Compound; Symmetry; Case; Method; Remark; Result
TiZrBr3Cl3; #157; neutral Br vacancy defect (VBr), calculated in a cell of 24 atoms; DFT (LDA); -; "DOS within ~0.4 eV of EF 0.495 states/eV per atom; spin polarisation of the electronic states near the Fermi level 54.08 %; total spin magnetic moment of the cell 2.049 μB; highest spin moment of any atom 0.701 μB"
Bi4Ca8SO; #65; -; MACE-MPA-0 (machine-learned potential); -; "Voigt–Reuss–Hill shear modulus 27.37 GPa; Hill-averaged Young's modulus 66.58 GPa; highest phonon frequency at q = 0 for the cell used in the calculation 342.4 cm^-1; mixing energy relative to Ca4Bi2O and Ca4Bi2S in the I4/mmm structure -10.11 meV atom⁻¹; ν (Hill average) 0.217; longitudinal sound velocity vl (polycrystalline) 3.963 km s⁻¹"
Cr2Nb2CN(010) slab; #11; film 6.1 angstroms in thickness; DFT-PBEsol; doubtful: a missing or small moment may come from starting with too little spin, or none; surface energy σ 3.32 J/m²
Zr2HfCN2; #164; B at the C position (BC), sublattice concentration 1/4; DFT-PBEsol; -; DOS within ~0.4 eV of EF 0.273 states/eV per atom
Al2AgCuSe4; #82; -; PBE0; -; theoretical E_gap 2.59 eV
CuSrBaO3(010) slab; #44; film 4.0 angstroms in thickness; DFT (LDA); -; work function Φ 3.06 eV
Mo2WNb2; #166; -; DFT-PBEsol; -; volume per atom 16.2 Å^3/atom
MgAuCa6(100) slab; #12; film 5.9 angstroms in thickness; DFT-PBE; -; DOS within ~0.2 eV of EF 1.015 states/eV per atom